Calculated properties

cubic SrCaFeNbO6 (F-43m, No. 216) was studied in AM05 (remark: not the ground state), where its magnetic moment equals 0.5 μB/atom.
Within r2SCAN+D3(BJ), In2Te3 (P3m1) is found to have a density of states within about 0.2 eV of the Fermi level of 0.281 states/eV per atom.
Within revPBE, orthorhombic IrNiGe2 (Pmn2_1, No. 31) (remark: doubtful: it includes the strain energy of another functional's geometry) is found to have a formation energy of -0.3 eV/atom.
Within PBE+D3(BJ), rhombohedral ordered In0.5Ga0.5S (R3m, No. 160) is found to have a bulk modulus of 32 GPa.
cubic NbMnCoGa (F-43m, No. 216) was studied in SevenNet-l3i5 (machine-learned potential), where its volume equals 13 Å³/atom.
Mo was studied in PBE, where its density of states within about 0.4 eV of the Fermi level equals 0.658 states/eV per atom.
Within LDA, rhombohedral Cr2O3 (R-3c, No. 167) (+3.6% shear, axes [11-20] and [1-100]) is found to have a magnetic moment of 0.0 μB/atom.
orthorhombic AgSbF4 (Cmmm, No. 65) was studied in PET-MAD-S 1.6 (machine-learned potential), where its volume equals 17 Å³/atom.